rev-vdW-DF2 gives c-[C(C)CHCHCHCH]* → CHCHCHCHCC* on Rh(100) (remark: not checked against measurements) a ΔE_rxn (species adsorbed separately) of 0.12 eV.